tetragonal MgPtIn (I4mm, tetragonal), (1 0 0) face, 12.1 Å thin film | HSE06 (remark: doubtful: it includes the strain energy of another functional's geometry) | surface energy: 1.22 J/m2
cubic ScRhCuAl (F4̄3m, cubic) | LDA | near-Fermi-level density of states (DOS, window half-width ≈ 0.4 eV): 0.556 states/eV per atom
tetragonal BaMg₂Bi₂ (I4/mmm, tetragonal), (1 0 1) face, 13.2 Å thin film | HSE06 | E_vac − E_VBM: 4.59 eV
monoclinic K₂HSBr (P2₁/m, monoclinic), neutral Sᵢ center, cell size N_atoms = 40 | DD-RSH-CAM | calculated largest spacing between adjacent energy levels near the Fermi level: 5.795 eV | calculated energy separation between the highest filled and lowest empty states: 5.795 eV
Ge3N4 (P31c), Re substituting for Ge (site 2 of 2), 1 in 12 | PBEsol | M_tot per cell: 1 μB
hexagonal Zr₆GaBi₂ (P6̄2m, hexagonal) | r2SCAN | near-Fermi-level density of states (DOS, window half-width ≈ 0.4 eV): 0.423 states/eV per atom
ReSi11N16 (P1) | PBEsol | max. atomic spin moment ms: 0.441 μB
trigonal ordered CdSe₀.₆₂₅Te₀.₃₇₅ (P3m1, trigonal) | r2SCAN | unit-cell edge length a: 4.452 Å | length of lattice vector c: 29.06 Å